Computed values

[WC] MgCdZn4O6 in R3: formation energy = -1.74 eV per atom
[SevenNet-0 (machine-learned potential)] KNbS3 in R3m: formation energy = -0.97 eV per atom
[optB86b-vdW] Mo2S2SeTe in P3m1 (remark: doubtful: it includes the strain energy of another functional's geometry): formation energy = -0.71 eV per atom
[MACE-MPA-0 (machine-learned potential)] ordered EuGa0.5Al1.5 in R-3m: formation energy = -0.45 eV per atom
[GGA-PBEsol] BaSrMgWO6 in F-43m (remark: doubtful: it includes the strain energy of another functional's geometry): formation energy = -2.86 eV per atom
[r²SCAN] BaCaHf2O6 in P4/mmm (remark: doubtful): formation energy = -3.67 eV per atom
[SevenNet-l3i5 (machine-learned potential)] PdNiAuAg in Cm: formation energy = 0.04 eV per atom
[GGA-PBE] TiNbRu4PtAl3 in Amm2 (remark: doubtful: it includes the strain energy of another functional's geometry): formation energy = -0.67 eV per atom
[PBE+U] Na2Li2VO4 in Cmcm: formation energy = -2.13 eV per atom
[GGA-PBEsol] Ni3Pd in P63/mmc (remark: doubtful: it includes the strain energy of another functional's geometry): formation energy = 0.07 eV per atom
[PW91] Li2NbSbO6 in R3 (remark: doubtful: it includes the strain energy of another functional's geometry): formation energy = -2.03 eV per atom
[GGA-PBEsol] V2CoNiSi2 in R3m: formation energy = -0.48 eV per atom
[PET-OMat-S (machine-learned potential)] Al2GaN3 in I4/mmm: formation energy = -0.84 eV per atom
[GGA-PBE] ordered Hf0.5Ti0.5S2 in Pc: formation energy = -1.27 eV per atom
[GGA-PBE] SnGe7Si4 in Cm: formation energy = 0.06 eV per atom
[PET-MAD-S 1.6 (machine-learned potential)] TiMo3CN3 in P3m1: formation energy = -0.74 eV per atom
[PBEsol+D3(BJ)] In4Te2SeS in P3m1 (remark: doubtful: it includes the strain energy of another functional's geometry): formation energy = -0.35 eV per atom
[GGA-PBE] CsCl-type LiAg: formation energy = -0.23 eV per atom
[PBEsol+D3(BJ)] Rb2PbSnI6 in P4/mmm (remark: doubtful: it includes the strain energy of another functional's geometry): formation energy = -1.30 eV per atom
[rev-vdW-DF2] SnZrS2Se2 in P2/m: formation energy = -0.89 eV per atom
[PBEsol+D3(BJ)] LiBeSb in P63mc: formation energy = -0.30 eV per atom
[rSCAN] Ag2TaNbO6 in R-3 (remark: doubtful: it includes the strain energy of another functional's geometry): formation energy = -2.16 eV per atom
[GGA-PBE] ScMg2TaO6 in Fm-3m: formation energy = -2.46 eV per atom
[WC] NbMoIr6 in P-6m2 (remark: doubtful: it includes the strain energy of another functional's geometry): formation energy = -0.49 eV per atom
[GGA-PBEsol] GeSn4S2Te3 in I4mm: formation energy = -0.27 eV per atom
[GGA-PBEsol] PbSn in R-3m, started as R3m: formation energy = 0.12 eV per atom
[LAK] Ni3Ag in Fm-3m (remark: doubtful: it includes the strain energy of another functional's geometry): formation energy = 0.38 eV per atom
[GGA-PBE] Au4In7Sb in R3m: formation energy = -0.21 eV per atom
[GGA-PBEsol] inverse perovskite LiBaF3: formation energy = -3.52 eV per atom
[LAK] tetragonal perovskite PbTiO3 (remark: doubtful: it includes the strain energy of another functional's geometry): formation energy = -2.66 eV per atom; vs measured: formation enthalpy = -1198.7 kJ/mol (macedonite, 298.15 K)
[GGA-PBEsol] Ba2ScNbO6 in Pmm2: formation energy = -3.22 eV per atom
[GGA-PBEsol] Ca6Sb3Br2Cl in P31m: formation energy = -1.44 eV per atom